Simulation summary

Compound  Symmetry  System  Functional  Result
Hf2 O7 Ti2  C2/m  lattice fixed to that of Lu2Hf2O7  r2SCAN meta-GGA  largest local magnetic moment (spin contribution) 0.908 μ_B; 50th-percentile optical transition energy 7.407 eV
Cl2 Fe1 N3 S1 Se1  P-1  -  vdW-DF  largest local magnetic moment (spin contribution) 2.663 μ_B